First-principles data

We ran r2SCAN on HSE06 geometries on vanadium (V, which isn't a vacancy) on Si's site next to interstitial F in 4H-SiC (space group P63mc) (4H polytype, charge -2, spin 1, on the hexagonal site of Si, about Cs symmetry, nucleus: V with 1 F at 1.92 Å and 4 C at 2.03 to 2.09 Å, part of the defect and with the most spin) and found that its ∫(ρ↑ − ρ↓) dV over the atom's Voronoi cell is 1.796 electrons.

We ran PW6B95-D3(BJ)//ωB97X-D3(BJ) on the post-reaction complex of the gas-phase protolysis Hf(N(CH3)2)4 + CH3OH → Hf(N(CH3)2)3(CH3O) + HN(CH3)2 (spin singlet) (remark: not checked against measurements) and found that its enthalpy change from the free reactants at 298 K is -134.4 kJ/mol.

We ran LAK on r2SCAN geometries on a Ga atom (bonded to 5 O; to 4 O without the defect; 3.66 Å from the defect) at an O vacancy holding two H (charge +2; as one H on metal and a hydroxyl; the missing O was bonded to 3 Ga; nearest metals Ga at 1.7 Å, Ga at 2.1 Å, Ga at 2.9 Å, Ga at 3.3 Å and Ga at 3.4 Å) in amorphous Ga2O3 (remark: such values missed their lab check; a learned potential made the glass) and found that its quadrupole interaction constant C_Q of the ⁷¹Ga nucleus is -26.7 MHz.

We ran PBEsol ΔSCF on r2SCAN+rVV10 geometries on a Si atom (in Cl5Si2; bonded to 3 Cl and Si) of the adsorbed product of the step O-H* + Si2Cl6 → O-Si(SiCl3)Cl2* + HCl (SiCl3 = trichlorosilyl) on rutile SnO2(110) hydroxylated to 4.7 terminal OH and 4.7 bridging OH per nm² (coverage 0.78 × 10¹⁴ cm⁻²) (remark: its lab check passed, but had no case like this; the product may have lower forms) and found that its Si 2p3/2 core-level binding energy (CLBE, from the surface's pre-adsorption vacuum level, aligned to one measured peak) is 107.74 eV.